Simulation summary

Crystal & Symmetry & Case & Theory & Remark & Enthalpy of formation [eV per atom] \\
\hline
TaSn3SSe7 & Pm & sheet, 1 layer & HSE06+D3(BJ) & doubtful: it includes the strain energy of another functional's geometry & -0.4 \\